Calculated properties

rubidium calcium trifluoride [P4/mbm, #127], (101) surface, 14.5 Å thin film; SCAN+rVV10 (remark: doubtful: it includes the strain energy of another functional's geometry); surface energy: 0.81 J/m2
Rb2PdH6 [Fm-3m, #225], neutral H vacancy defect, 36-atom simulation cell; DD-PBE0; calculated gap between filled and empty levels: 3.534 eV; net spin moment of the cell: 1 μB; largest spin moment on one atom: 0.226 μB
TiAuAl, slab cut parallel to the (11-20) plane, ca. 11 Å thick, outermost aluminum exchanged for gallium; HISS; net moment: 0.45 μB/atom
SiGeC2 [Pmn2_1, #31]; DFT-r2SCAN; volume: 11.6 Å³/atom